Simulation summary

Compound; System; Functional; Quadrupole coupling eQVzz/h of ⁶⁹Ga [MHz]; Net spin on the atom (in its Voronoi cell) [electrons]
GaN (gallium nitride); substitutional Li impurity at the Ga site next to Be at an interstitial site (Li_Ga–Be_i), charge +1, spin 1/2, about Cs symmetry, nucleus: Ga with 4 N at 1.89 to 2.03 Å and 1 Li at 2.28 Å, 2.03 Å from the atom with the most spin; DD-PBE0 on HSE06 geometries; 35.5; 0.000